Task: estimate the DFT-HSE06 result for As on In's site in zinc-blende InP in F-43m (charge +1, spin 1/2, about Td symmetry, nucleus: In with 4 P at 2.55 to 2.61 Å, 2.61 Å from the atom with the most spin, mean of 12 alike) (remark: the isotropic part lacks core polarization).
Answer: A(¹¹⁵In) principal value (smallest in magnitude) -7.72 MHz, principal ¹¹⁵In hyperfine coupling constant of intermediate magnitude -11.5 MHz and principal ¹¹⁵In hyperfine coupling constant of largest magnitude -13.4 MHz

Task: estimate the DFT-r2SCAN result for the F-43m SiGe host with beryllium incorporated at 1.56% of the germanium lattice positions (3.7×10²⁰ cm⁻³) (non-SOC calculation, ordered alloy host at its undoped r2SCAN lattice constants, periodic neutral impurity array) (remark: not checked against measurements).
Answer: band velocity renormalization v/v_undoped at the Fermi surface (corrected for Brillouin-zone folding) 0.97, spectral weight of the unfolded band at the Fermi surface 78 %, Be character of the band at the Fermi surface 3.8 % and contribution of the replaced host atom to the band at the Fermi surface before doping 0.9 %

Task: estimate the r²SCAN + one-dimensional multiphonon theory with HSE06 coupling result for a Ti–H defect pair (Ti_Si–Hᵢ) in beta-silicon nitride (M_tot = 0 μ_B at q = +1, M_tot = 1 μ_B at q = 0, metastable state at q = 0) (remark: other routes probably dominate; depends on where the coupling is taken; such values missed their lab check badly, and real capture can be far faster).
Answer: direct multiphonon hole capture cross-section at 300 K, charge state 0 1.5e-21 cm²

Q: What does r²SCAN-D4/SMD//B3LYP-D4 give for the AcOH-assisted H₂O cleavage of the Si-N bond of Si(NHSiH₃)₂F-NHSiH₃ in water (Si₃N₄ cluster model) (3 additional explicit H₂O, etchant at 1 mol L⁻¹, associative reaction path) (remark: this method missed its lab check; the change with temperature is unreliable; ωB97M-V's Si-N barriers are far below those from measured etch rates)?
A: The log10 of the reaction rate per bond in 1/s from the Eyring equation at 80 °C with 1 M etchant is 5.5.

Q: What does ωB97M-V//ωB97X-D3(BJ) give for the gas-phase ion-pair formation e⁻ + WOCl₄(thf) → WCl₄(thf)⁺ + O⁻ + e⁻ (thf: tetrahydrofuran) (remark: not checked against measurements)?
A: The Eth (thermochemical, 0 K) is 11.59 eV.

Q: What does r²SCAN ΔSCF on r²SCAN+rVV10 geometries give for a surface Al atom (bonded to 3 O, and to Cl of the adsorbate; 0.3 Å above the adsorbate-free surface's top heavy atom) beside intact adsorbed WOCl4 on pristine α-Al₂O₃(0001) (coverage = 0.73/nm2) (remark: its lab check passed, but had no case like this; partly dissociated, with a bond stretched by over 18%; at best metastable, as a reacted form is lower; a bond of the surface opens)?
A: The ΔBE(Al 2p3/2) vs. the substrate peak is 0.17 eV, the initial-state term of ΔEB(Al 2p3/2) relative to the substrate line is -0.02 eV and the screening component of the substrate-referenced aluminum 2p3/2 binding-energy shift is 0.19 eV.

Q: What does DFT-r2SCAN give for a Pt dopant on a Zn site (Pt_Zn) in wurtzite zinc(II) oxide in P6₃mc (total spin moment of 1 μB in the +1 charge state and 0 μB in the 0 charge state) (remark: the spin is unsure; such barriers missed their lab check, and real ones can be far lower)?
A: The classical electron-capture energy barrier from the crossing of the configuration-coordinate curves, initial charge +1 is 0.10 eV, the Eb (Marcus), electron capture, q = +1 is 0.09 eV and the Marcus-theory energy barrier to hole capture, initial charge 0 is 0.01 eV.

Task: estimate the HISS result for the arsenic vacancy near the interface between HfO₂ and In-terminated InAs(001) (1.9 Å into the InAs from interface 1, the upper cation-terminated (001) face of InAs against HfO2, at a site bonded to 4 In, Fermi level at the VBM of InAs, against grey As) (remark: one site in one model; includes a wider rearrangement of the stack; not checked against measurements).
Answer: E_f (q = -2) 5.29 eV